First-principles data

Within r²SCAN+U+rVV10, the (01-12) facet of rhombohedral MnZrF6 (manganese hexafluorozirconate) (R-3) is found to have an ionisation energy of 7.62 eV.
cubic Cs2NaP3O6S3 (P213) was studied in r2SCAN, where its volume equals 21.2 Å³/atom.
Within rev-vdW-DF2, monoclinic Cs4Ba3Bi(CO3)4SeF3 (Pm) is found to have a formation energy per atom of -2.21 eV atom⁻¹.
Within PBEsol, hexagonal DyZnGa (P63mc) is found to have an electrical resistivity of a square nanowire 8 nm wide at 300 K of 39.8 μΩ cm.
Within r2SCAN, the (110) surface of Ir2SnSb (Pmc21) is found to have a surface energy per unit area of 1.27 J m-2.
monoclinic K2Cu3Se3 (C2/m) was studied in r²SCAN+rVV10, from the optical spectrum, where its intraband plasma frequency equals 1.70 eV.
Within r²SCAN+U, monoclinic Mo2O3(PO4)2 (Pc) is found to have a net spin moment of 0.00 μ_B/atom.
a (100)-oriented triclinic Nb12SnGe3 surface (P-1) was studied in r2SCAN, where its surface energy per unit area equals 1.91 J m-2.
Within a model fitted to full electron-phonon transport (PBEsol, on bands fitted to HSE06's), rhombohedral aluminum carbide (R-3m) (remark: not converged) is found to have a maximum p-type power factor (direction-averaged, from a model fitted to full matrix elements) of 19 μW/(cm K²).
triclinic RuMo2Se4 (P-1) was studied in r²SCAN+rVV10, where its net spin moment equals 0.00 μ_B/atom.
SrLaGa3O7 (Cmm2) was studied in r2SCAN, where its net spin moment equals 0.00 μ_B/atom.
Within PBEsol, tetragonal MoZn2Al (I4/mmm) is found to have a modulus of rigidity (G) of 82 GPa and a tensile modulus of 207 GPa.